DFT results

When Sr2OS (R-3m) (on the lattice of Ba2OS) is calculated with DFT-HSE06, the computed energy band gap is 3.4 eV. When V2InLuO8 (I-4m2, #119) is calculated with HISS, the computed energy band gap is 5.2 eV. We ran DD-RSH-CAM+SOC on InTl4Br3I2 (C2/m, #12) and found that its computed energy band gap is 2.6 eV. When NbTiSrBaO6 (F-43m, #216) (in the unit cell of BaSrZrNbO6) is calculated with DFT-HSE06, the computed energy band gap is 0.0 eV. We ran DFT-HSE06 on Sn2CdTe2Se (C2, #5) and found that its computed energy band gap is 0.0 eV. We ran DSH on ordered Sr0.5Ca0.5C2N2S2 (C2, #5) and found that its computed energy band gap is 6.3 eV. When B2PAs (P-4m2, #115) (ε_[100] = -1.2%, uniaxial) is calculated with DFT (LDA), the computed energy band gap is 0.8 eV. We ran r²SCAN+SOC on W3Nb (P4_2/mmc, #131) and found that its computed energy band gap is 0.0 eV. We ran HSE06+D3(BJ) on As4O2S2TeSe (Cm, #8) and found that its computed energy band gap is 1.2 eV. We ran DFT-HSE06 on CdAg2GeSeTe3 (Cm, #8) (ε_[100] = +2%, uniaxial) and found that its computed energy band gap is 0.6 eV. We ran DFT-HSE06 on ordered AuIn0.2Al0.8 (P4/mmm, #123) and found that its computed energy band gap is 0.0 eV. We ran SG4 on HfCu4ZnAl2 (P4/mmm) and found that its computed energy band gap is 0.0 eV. We ran WC on Mo4Ti2Nb3 (P-3m1, #164) (in the unit cell of Nb3W2Mo4) and found that its computed energy band gap is 0.0 eV. When TiWZr2Si4 (Pm, #6) is calculated with DFT-HSE06, the computed energy band gap is 0.0 eV. When BaO4I2 (Ccce, #68) is calculated with DFT-HSE06, the computed energy band gap is 2.2 eV. When Zn3Hg3SeTe5 (P3m1, #156) is calculated with r²SCAN+SOC, the computed energy band gap is 0.0 eV. When BN (F-43m, #216) (+3.6% axial strain along [111] at fixed cross-section) is calculated with DD-RSH-CAM, the computed energy band gap is 6.6 eV. Experiment gives unstrained BN (cubic, F-43m) a band gap of 6.0 eV (uncertainty 0.5 eV, X-ray emission spectra). We ran DFT (LDA) on ZrP2O6F2 (P-3m1) (+1% biaxial strain in the (0001) plane) and found that its computed energy band gap is 4.0 eV. When NaIF6 (R-3, #148) is calculated with DFT-r2SCAN, the computed energy band gap is 4.6 eV. When K2CsI3 (P-3m1, #164) (in the unit cell of RbK2I3) is calculated with DFT-HSE06, the computed energy band gap is 4.9 eV. We ran r²SCAN-L on Al2NP (R3m, #160) (in the unit cell of Ga2NP) (remark: doubtful: the gap is so narrow that the bands may be crossed or inverted) and found that its computed energy band gap is 0.0 eV. When VCu2TeS3 (Cm, #8) is calculated with HSE06+D3(BJ), the computed energy band gap is 0.0 eV. We ran DFT-HSE06 on ordered Hf0.5Ti0.5PtW (Imm2, #44) (in the unit cell of HfTiNi2W2) and found that its computed energy band gap is 0.0 eV. When Al3Ga3P2Sb4 (P3m1, #156) (+1.5% axial strain along [11-20] at fixed cross-section) is calculated with DFT (LDA), the computed energy band gap is 0.0 eV. We ran DFT-r2SCAN on RhLiF4 (Cmmm, #65) and found that its computed energy band gap is 1.6 eV. We ran DFT-HSE06 on LaZn2Ca (Fm-3m, #225) and found that its computed energy band gap is 0.0 eV. When PbMnY (P6_3/mmc, #194) is calculated with DFT-HSE06, the computed energy band gap is 0.0 eV. We ran HSEsol on Pt2Ta (Immm, #71) (P = 6 GPa) and found that its computed energy band gap is 0.0 eV. We ran PBEsol+DMFT on costibite (CoSbS) and found that its computed energy band gap is 0.0 eV. When CoSbS (pararammelsbergite type, Pbca) is measured, the band gap is 0.5 eV (thermal gap, from data above 600 K, resistivity vs temperature). We ran DD-r²SCANH on Lu2TaNbO8 (I-4) and found that its computed energy band gap is 6.3 eV. When Hf2CuP3 (P-4m2, #115) is calculated with DFT-HSE06, the computed energy band gap is 0.0 eV. We ran GW (G0W0@r²SCAN) on SnClI (Pnma) and found that its computed energy band gap is 3.6 eV.